Task: estimate the r2SCAN result for K2CaI4 (C2/m) (on the lattice of CaTl2I4).
Answer: S-wave velocity of the polycrystalline material 1.446 km s⁻¹ and Debye temperature ΘD from the average sound velocity 137.1 K

Task: estimate the PBEsol result for HfAg2BaSe4 (I222).
Answer: S-wave velocity of the polycrystalline material 1.174 km s⁻¹ and Debye temperature ΘD from the average sound velocity 131.8 K

Q: What does PET-MAD-S 1.6 (machine-learned potential) give for Ag2Ir2Ca3SrN2 (Pmna)?
A: The S-wave velocity of the polycrystalline material is 2.317 km s⁻¹ and the Debye temperature ΘD from the average sound velocity is 281.2 K.

Task: estimate the r2SCAN result for BAl4As4Sb (I-4m2).
Answer: S-wave velocity of the polycrystalline material 3.371 km s⁻¹ and Debye temperature ΘD from the average sound velocity 396.6 K

Task: estimate the PBEsol result for Ni5Pd (P-62m) (on the lattice of MnNi5).
Answer: S-wave velocity of the polycrystalline material 2.936 km s⁻¹ and Debye temperature ΘD from the average sound velocity 447.0 K

Q: What does r2SCAN give for AlIn3YN5 (Imm2)?
A: The S-wave velocity of the polycrystalline material is 2.898 km s⁻¹ and the Debye temperature ΘD from the average sound velocity is 393.9 K.

Task: estimate the r2SCAN result for Ga2In4P3As3 (P-4m2).
Answer: S-wave velocity of the polycrystalline material 2.695 km s⁻¹ and Debye temperature ΘD from the average sound velocity 304.8 K

Q: What does r2SCAN+D3(BJ) give for AsS2 (Pa-3)?
A: The S-wave velocity of the polycrystalline material is 2.127 km s⁻¹ and the Debye temperature ΘD from the average sound velocity is 269.1 K.

Q: What does PBEsol give for Ni5Mn4 (I4/mmm) (remark: not the ground state)?
A: The S-wave velocity of the polycrystalline material is 3.351 km s⁻¹ and the Debye temperature ΘD from the average sound velocity is 497.9 K.

Q: What does PBEsol give for AlIn4P4Sb (Imm2)?
A: The S-wave velocity of the polycrystalline material is 2.533 km s⁻¹ and the Debye temperature ΘD from the average sound velocity is 284.6 K.

Task: estimate the PBEsol result for Zn2Cd2MgO5 (I-4m2).
Answer: S-wave velocity of the polycrystalline material 2.247 km s⁻¹ and Debye temperature ΘD from the average sound velocity 317.9 K

Q: What does PET-OMat-S (machine-learned potential) give for NiCr3P4 (Cc)?
A: The S-wave velocity of the polycrystalline material is 4.208 km s⁻¹ and the Debye temperature ΘD from the average sound velocity is 599.5 K.

Q: What does r2SCAN give for ZrCrP (Pnma)?
A: The S-wave velocity of the polycrystalline material is 4.164 km s⁻¹ and the Debye temperature ΘD from the average sound velocity is 550.5 K.

Task: estimate the r2SCAN result for Co4Mn2SiGe (P4/mmm).
Answer: S-wave velocity of the polycrystalline material 3.764 km s⁻¹ and Debye temperature ΘD from the average sound velocity 558.2 K

Task: estimate the PET-MAD-S 1.6 (machine-learned potential) result for ordered Hf0.25Zr0.75Si2 (P-1).
Answer: S-wave velocity of the polycrystalline material 4.071 km s⁻¹ and Debye temperature ΘD from the average sound velocity 524.7 K

Q: What does PBEsol give for Gd3Co2Zn (P4/mmm) (on the lattice of Lu3Co2Zn)?
A: The S-wave velocity of the polycrystalline material is 1.884 km s⁻¹ and the Debye temperature ΘD from the average sound velocity is 241.9 K.

Q: What does GFN1-xTB (tight binding) give for ZnCu2Br2I2 (P1)?
A: The S-wave velocity of the polycrystalline material is 1.493 km s⁻¹ and the Debye temperature ΘD from the average sound velocity is 159.5 K.

Task: estimate the r2SCAN result for InAlPAs (P3m1).
Answer: S-wave velocity of the polycrystalline material 2.985 km s⁻¹ and Debye temperature ΘD from the average sound velocity 342.1 K

Task: estimate the PET-OMat-S (machine-learned potential) result for FeRuNaP2 (C2).
Answer: S-wave velocity of the polycrystalline material 3.511 km s⁻¹ and Debye temperature ΘD from the average sound velocity 471.7 K

Task: estimate the PBEsol result for LaCoAs (I41md) (on the lattice of LaPtAs).
Answer: S-wave velocity of the polycrystalline material 2.068 km s⁻¹ and Debye temperature ΘD from the average sound velocity 244.2 K

Task: estimate the r2SCAN result for MgCd3Se3Te (Amm2).
Answer: S-wave velocity of the polycrystalline material 1.738 km s⁻¹ and Debye temperature ΘD from the average sound velocity 187.9 K

Q: What does r2SCAN give for MnCu2SiSSe3 (Cm)?
A: The S-wave velocity of the polycrystalline material is 2.328 km s⁻¹ and the Debye temperature ΘD from the average sound velocity is 283.0 K.

Task: estimate the r2SCAN result for ordered Mg0.5Hg0.5Te (C2/c).
Answer: S-wave velocity of the polycrystalline material 1.329 km s⁻¹ and Debye temperature ΘD from the average sound velocity 137.0 K

Task: estimate the MACE-MPA-0 (machine-learned potential) result for Y4AsP2Sb (Imma) (Imma order with 62% unlike pairs).
Answer: S-wave velocity of the polycrystalline material 3.184 km s⁻¹ and Debye temperature ΘD from the average sound velocity 357.9 K

Task: estimate the GFN1-xTB (tight binding) result for B7NP6 (I-4m2).
Answer: S-wave velocity of the polycrystalline material 6.662 km s⁻¹ and Debye temperature ΘD from the average sound velocity 983.1 K

Q: What does PET-MAD-S 1.6+D3(BJ) (machine-learned potential) give for La2NiCdO6 (R3) (R3 order with 43% unlike pairs)?
A: The S-wave velocity of the polycrystalline material is 2.393 km s⁻¹ and the Debye temperature ΘD from the average sound velocity is 343.5 K.

Task: estimate the PET-OMAD-S+D3(BJ) (machine-learned potential) result for PbSnBeMgP4 (Ama2).
Answer: S-wave velocity of the polycrystalline material 2.419 km s⁻¹ and Debye temperature ΘD from the average sound velocity 288.6 K

In experiments on AlCuTe2 (chalcopyrite, I-42d), the Debye temperature is 303 K.
Q: What does MACE-MPA-0 (machine-learned potential) give for AlCuTe2 (Ama2)?
A: The S-wave velocity of the polycrystalline material is 1.978 km s⁻¹ and the Debye temperature ΘD from the average sound velocity is 216.5 K.

Q: What does MACE-MPA-0+D3(BJ) (machine-learned potential) give for Bi4Pt4Zr2Hf (Ama2)?
A: The S-wave velocity of the polycrystalline material is 1.766 km s⁻¹ and the Debye temperature ΘD from the average sound velocity is 203.7 K.

Q: What does MACE-MPA-0 (machine-learned potential) give for PbCu2BeSe4 (Ama2)?
A: The S-wave velocity of the polycrystalline material is 1.628 km s⁻¹ and the Debye temperature ΘD from the average sound velocity is 191.9 K.

Task: estimate the PBEsol result for Pt2NbW (Cmmm) (on the lattice of WMoPt2).
Answer: S-wave velocity of the polycrystalline material 2.938 km s⁻¹ and Debye temperature ΘD from the average sound velocity 395.8 K

Q: What does PBEsol give for Ni2CoTiGe2 (P4mm)?
A: The S-wave velocity of the polycrystalline material is 2.365 km s⁻¹ and the Debye temperature ΘD from the average sound velocity is 338.7 K.